First-principles data

At the r2SCAN level, Eu(TeO3)Cl (Pnma) shows a site moments (Eu) of 5.93 μB and a site moments (Cl) of -0.03 μB.
According to r2SCAN, CuZn₁₁Mo₁₂O₄₈ (P1, No. 1) has a site moments (Cu) of 0.69 μB.